Computed values

[DFT-r2SCAN] Tl2CdZnF6 (thallium cadmium zinc fluoride) (P4/mmm, #123): mh (∥ ab) = 0.63 m_0